compound	space group	system	theory	remark	result
yttrium-doped ZrO2, monoclinic P21/c polymorph, 6.25% cation-site substitution, 1.56% of O sites vacant as compensation	-	fully relaxed, single Zr30Y2O63 SQS	r2SCAN+rVV10	-	unit-cell angle β 99.2 degrees; V/N_cation 35.53 Å³
CH2CH2CH2CH2CH2CH2CHCH ring adsorbed on Ru(0001)	-	-	optB88-vdW//rev-vdW-DF2	the same calculation in rev-vdW-DF2 missed its lab check on binding energies	G_ads (harmonic), 10 Pa, 200 °C -0.45 eV; G_ads (harmonic), 10 Pa, 300 °C -0.16 eV; G_ads (harmonic), 10 Pa, 400 °C 0.12 eV
heavily aluminum-doped GaAs (F-43m, 1.4×10²¹ dopant atoms/cm³ on 6.25% of the gallium sites)	-	periodic dopants in the neutral charge state, lattice vectors of the r2SCAN-relaxed undoped host, spin-orbit effects omitted	LAK on r2SCAN geometries	not checked against measurements	CB velocity ratio (doped/undoped, corrected for zone folding, at the E_F expected for 1 e⁻ per dopant) 0.99; unfolded conduction-band spectral weight at the Fermi level expected for one electron per dopant 98 %; Al character of the conduction band at the Fermi level corresponding to one electron per dopant 1.9 %; pre-doping CB weight on the replaced atom at E_F for 1 e⁻ per dopant 3.9 %
monoclinic HfO2(001) on amorphous SiO2	-	added Hf atom (bonded to 6 O at 1.92 to 2.23 Å; 1.1 Å into the amorphous SiO2 from the interface) at interstitial Hf (charge -2; 1.1 Å into the amorphous SiO2 from the interface) in a stack	r2SCAN ΔSCF on HSE06 geometries	atoms' shifts narrowly missed their lab check; one small model of the interface; includes a wider rearrangement of the stack; atoms move off their sites; the frozen core made Hf's shifts 21% too large in test molecules; includes this model's interface dipole	Hf 4f core-electron binding energy (CEBE) minus its mean inside the monoclinic HfO2 without the defect -1.46 eV
boron nitride	F-43m, No. 216	Shockley partial of 30° character, slip vector 1/6⟨112⟩ on (111), dislocation line ∥ ⟨110⟩, minimum-energy core of those found, 12 Å between the two cores of the dipole	DFT-r2SCAN	the same calculation in HSE06 missed its lab check; the cell has little or no gap, so it may not be converged; bands overlap or are partly filled	highest occupied level relative to the bulk VBM, over both cores (bulk band gap 5.0 eV) 2.00 eV; lowest unoccupied state above the bulk valence band maximum, over both dislocation cores, for a bulk band gap of 5.0 eV 1.98 eV
β-silicon nitride	-	Li_{Si} defect, μ_i = μ_i(pure element) for every species	DFT-HSE06	not checked against measurements	defect formation energy of the -3 charge state for E_F at the valence band edge 12.50 eV
Pd5InSe	P4/mmm, No. 123	after r2SCAN structural relaxation	PBEsol + Boltzmann transport with a constant mean free path	the same calculation in r2SCAN missed its lab check	low-field Hall coefficient R_0 for H ∥ a at T = 295 K -3.30 ×10⁻¹⁰ m³/C; normal Hall coefficient at 295 K in a weak magnetic field parallel to c (negative for n-type conduction) -5.17 ×10⁻¹⁰ m³/C; orientation-averaged normal Hall coefficient at 295 K (low field, negative for n-type conduction) -3.92 ×10⁻¹⁰ m³/C
freestanding (001)-oriented Hf0.5Zr0.5O2 thin film 6 cation layers thick, cut from the ferroelectric orthorhombic Pca2_1 phase	-	polar c axis, alternating Hf/Zr planes, F⁻ and H⁺ added to the positive and negative faces respectively, 1 of each per 26 Å² surface cell	r2SCAN+rVV10	not checked against measurements; sensitive to the arrangement of H; the k-mesh can miss a band edge	ionization energy (IE) of the surface toward which the polarization points 6.35 eV; ionisation energy at the polarisation's negative face 6.36 eV; EA of the positively polarized surface 2.68 eV; electron affinity (negative polarization face) 2.69 eV; theoretical electronic band gap (counting any surface states) 3.7 eV
complexation equilibrium [Ca(H2O)9]²⁺ + NO3⁻ ⇌ [Ca(NO3)(H2O)6]⁺ + 3 H2O in water	-	ligand, in any protonation state: nitrate	PBE0-D3(BJ)/SMD//B3LYP-D4 with no outer waters	the same calculation in ωB97M-V/SMD missed its lab check; the method's mean absolute error on like measurements is 8.8 log units	log stability constant (log₁₀ K) at 25 °C 6.3
adatom of iridium on the Ir–Si-terminated (010) facet of IrSi in the MnP structure	-	unreconstructed	DFT-PBEsol	the same calculation in r2SCAN missed its lab check on pure metals' adatoms; the perfect crystal would probably distort at 0 K; this ideal face wouldn't be stable in equilibrium; the crystal distorts easily, so it may depend on the cell	migration energy along [100] 1.39 eV
dimerized Si(100) (2×1) with a monolayer of H, one on each dimer atom	-	F atom (bonded to Si of the surface; one of 2 alike) of reacted SF6 (split into F4S (with no bond to the surface) and 2 × F (on Si)), θ = 0.85 nm⁻²	HSE06 ΔSCF on r2SCAN+rVV10 geometries	not checked against measurements; other products may be lower	F 1s XPS chemical shift referenced to the F atom bonded to S in the free SF6 molecule -4.23 eV
the gas-phase addition OsO4 + CH4 → OsO2(CH3O)(OH)	-	-	ωB97M-V//ωB97X-D3(BJ)	-	Eckart tunnelling correction κ for the highest-energy TS at 100 °C 4.5; Eckart tunnelling correction κ for the highest-energy TS at 200 °C 2.3; Eckart tunnelling correction κ for the highest-energy TS at 300 °C 1.7; Eckart tunnelling correction κ for the highest-energy TS at 400 °C 1.5
the gas-phase reaction Ta(iBu)F4 → TaHF4 + Me2C=CH2	-	-	ωB97M-V//PBE0-D3(BJ)	not checked against measurements; the saddle lies below the separated products	ΔH‡ (298 K), one step 110.9 kJ/mol; single-step barrier height in Gibbs free energy at 298 K and 1 bar 117 kJ/mol; single-step barrier height in Gibbs free energy at 500 K and 1 bar 120 kJ/mol; single-step barrier height in Gibbs free energy at 700 K and 1 bar 123 kJ/mol
dissociative ionization of gaseous WSF2 into WF2 + S⁺ + 2 e⁻ by electron impact	-	-	CCSD(T)//ωB97X-D3(BJ)	not checked against measurements; a ground state's spin is unsure	0 K thermochemical threshold energy 15.60 eV
5-layer stack of MoS2 in AbA BcB CaC AcA CbC stacking	-	anion positions in capital letters, lowest atomic plane first	r2SCAN+rVV10	not checked against measurements	binding energy per interface between layers 22.19 meV Å⁻²; change in electrostatic potential from the bottom vacuum to the top vacuum -167.8 mV; vertical electric polarisation P_2D (upwards taken as positive) -1.486 pC/m
amorphous carbon-doped silicon oxide (SiCOH) with a methyl/Si molar ratio of two thirds (represented by Si27C18O45H54)	-	one H2O molecule, energetically preferred site in one glass model, centered 1.96 Å from the nearest atom of the unperturbed network, closest approach H–O at 2.15 Å	PBE0-D3(BJ) on r2SCAN+rVV10 geometries	not checked against measurements; the glass is a bond-switching model	E_sol (vs. free gas, < 0 if bound) -0.43 eV
ZrRuSi	P-62m, No. 189	after r2SCAN structural relaxation	r2SCAN + spin-orbit coupling + Boltzmann transport with a constant relaxation time	the same calculation in r2SCAN missed its lab check on Hall coefficients for a constant mean free path; so anisotropic that a polycrystal's value can lie far from the mean	low-field Hall coefficient R_0 for H ∥ a at T = 295 K -1.05 ×10⁻¹⁰ m³/C; normal Hall coefficient at 295 K in a weak magnetic field parallel to c (negative for n-type conduction) -7.09 ×10⁻¹⁰ m³/C; orientation-averaged normal Hall coefficient at 295 K (low field, negative for n-type conduction) -3.06 ×10⁻¹⁰ m³/C
CCHCH(C)O adsorbate on Ir(211)	-	-	rev-vdW-DF2	-	shortest C-Ir distance (adsorbate C, surface Ir) 1.97 Å; shortest O-Ir distance (adsorbate O, surface Ir) 2.09 Å; longest C-C bond length in the adsorbate 1.56 Å; C–H bond length in the adsorbate 1.10 Å; C–O bond length in the adsorbate 1.47 Å
cubic Laves phase Al2La	Fd-3m	-	DFT-r2SCAN	not checked against measurements	contribution of open sheets to the total Fermi surface area 68 %; closed electron pockets, proportion of FS area 32 %; closed hole pockets, proportion of FS area 1 %
a free-standing (110) film of 6 cation layers cut from tetragonal (P42/nmc) HfO2	-	indexed on a 3.6 × 3.6 × 5.2 Å cell, with 2 × (O replaced by NH) on each face per 26 Å² cell	r2SCAN on r2SCAN+rVV10 geometries	not checked against measurements; it may have no barrier to the lower form; only metastable	surface energy σ (mean of both faces, relative to the crystal and free NH3 and H2O at 0 K) 3.3 J m⁻²; total energy referenced to the monoclinic (P21/c) bulk crystal and isolated NH3 and H2O at T = 0 K 1027.9 meV per cation
N on O's site in amorphous In-Ga-Zn oxide (In:Ga:Zn = 10:1:1)	-	at an O site originally bonded to In at 2.09 Å, In at 2.15 Å, In at 2.18 Å	DD-PBE0	a learned potential made the glass; not checked against measurements, and a related check on crystals missed; a single hole may be bound too weakly; one site in one model	effective electron correlation energy (U) 0.37 eV
NO precursor or reactant on a fluorinated α-Al2O3(0001) surface with 15.3 bridging fluorine atoms per nm²	-	adsorbed as the whole molecule, 0.73 per square nanometre	r2SCAN+rVV10	-	E_def,surf 0.00 eV; adsorbate contribution to the deformation energy 0.00 eV; interaction energy between the distorted adsorbate and distorted surface -0.12 eV; dispersion component of the adsorption energy from the nonlocal correlation functional -0.08 eV; adsorption ΔZPE 0.02 eV; highest harmonic ν̃ of the adsorbate 1955 cm^-1
(001)-oriented SrRuO3/P4mm-PbTiO3/SrRuO3 heterostructure with RuO2-terminated electrodes under short-circuit boundary conditions	-	17 cation planes thick, ending in PbO, cubic perovskite SrRuO3 strained to fit the film, abrupt single-domain model, with Sr in place of all the outermost cations at its top interface, at the top electrode	TASK on r2SCAN+rVV10 geometries	the same calculation in r2SCAN+rVV10 missed its lab check; carriers spilled into the film in r2SCAN+rVV10, so barriers and fields reflect a pinned band edge, not the interface; sensitive to spin; a band edge is near the Fermi level in r2SCAN+rVV10, so carriers may spill into the film; includes any change in the interface's bonding	change in electron Schottky barrier height on polarization reversal (P away from minus toward the electrode) 2.20 eV
N dangling bond (backed by three Ga) with S in place of the N near the interface of Al2SiO5 on GaN(0001)	-	in the GaN, 1.2 Å away from interface 2 with Al2SiO5, nitrogen face (000-1)	HISS	one site in one model; not checked against measurements	passivation reaction energy (negative if exothermic) exchanging atoms with orthorhombic S8 and N2 molecules (Fermi level at mid-gap of GaN) -1.88 eV
amorphous indium gallium zinc oxide with an atomic ratio of In:Ga:Zn = 1:3:2	-	O atom (bonded to 1 Ga and 3 Zn; 2.94 Å from the defect) at interstitial H (charge -1; as H on metal; nearest metals Zn at 1.7 Å, Zn at 1.7 Å, Zn at 2.4 Å, Zn at 3.1 Å and In at 3.1 Å)	DFT-r2SCAN	not checked against measurements; a learned potential made the glass; usually not the lowest form at this charge; without the cell's charged background, about 0.2 eV higher per unit of positive charge; with the core hole its sign may differ	O 1s binding energy shift in the initial-state approximation, relative to the O mean in the pristine film 0.03 eV; initial-state chemical shift of the O 1s XPS binding energy from the same atom's defect-free value -0.11 eV
niobium carbide	Fm-3m, No. 225	migration of the Al interstitial	PBEsol on r2SCAN geometries	not checked against measurements; the ideal crystal is unstable in this method	barrier to long-range 3D migration 2.45 eV; highest saddle-point energy along the Al diffusion path relative to bulk Al 9.49 eV
gaseous AlH3(N(CH3)3)	-	N2 bath gas at 100 Pa, reactant at 10 Pa	unimolecular rate theory on ωB97M-V//PBE0-D3(BJ)	this method missed its lab check on main-group rates	log₁₀ k_uni,tot (s⁻¹), upper bound for one-step decomposition at T = 100 °C -1.3; log₁₀ k_uni,tot (s⁻¹), upper bound for one-step decomposition at T = 200 °C 2.3; log₁₀ k_uni,tot (s⁻¹), upper bound for one-step decomposition at T = 300 °C 4.2; log₁₀ k_uni,tot (s⁻¹), upper bound for one-step decomposition at T = 400 °C 5.3; lower-limit temperature for total one-step unimolecular decomposition at 0.01 s⁻¹ 85 °C
amorphous InGaZnO4 with a low mass density of 4.75 g cm⁻³	-	Zn atom (bonded to 4 O; 3.38 Å from the defect) at an O vacancy holding one H (charge +1; as H on metal; the missing O was bonded to 3 In; nearest metals In at 1.9 Å, In at 2.1 Å, In at 2.1 Å, Zn at 3.2 Å and Zn at 3.4 Å)	LAK on r2SCAN geometries	such values missed their lab check; a learned potential made the glass	nuclear quadrupole coupling constant C_Q of ⁶⁷Zn 36.8 MHz
single W atom on freestanding pristine graphene	-	-	HSE06+rVV10 on r2SCAN+rVV10 geometries	the same calculation in r2SCAN+rVV10 missed its lab check	adsorption energy at the most stable site, relative to the isolated atom (positive = bound) 0.55 eV; penetration transition-state energy vs. free atom 5.62 eV
magnesium oxide	Fm-3m, No. 225	fully relaxed (001)[100] shear deformation	DFT-PBEsol	not checked against measurements	engineering shear strain γ_m corresponding to the stress maximum 24.5 %
α-cristobalite SiO2(101) slab bearing 4.9 single silanols (≡Si-OH) per square nanometer of surface	-	band of the O-H stretch of weakly hydrogen-bonded OH bonded to Si (one mode per cell) at the reacting site before the step O-H* + InMe3 → O-InMe2* + CH4, lateral cell size 1.6 nm²	rev-vdW-DF2	not checked against measurements	integrated IR absorption intensity per cell, polarised along the surface normal 17 km/mol
free-standing ZrO2 slab (parent phase: monoclinic P21/c, orientation: (-111), cation layers: 6)	-	clean surfaces, 2 Y substituting for Zr and 1 O vacancy per 44 Å² cell, dopants in the surface cation layer	one-shot HSE06 on r2SCAN+rVV10 orbitals and geometries	not checked against measurements; the k-mesh can miss a band edge	ionization energy of the surface near the dopants 6.55 eV; ionization energy at the surface far from the dopants 7.60 eV; electron affinity χ on the dopant side 1.48 eV; electron affinity (EA) at the face farther from the dopants 2.52 eV; theoretical electronic band gap (counting any surface states) 5.1 eV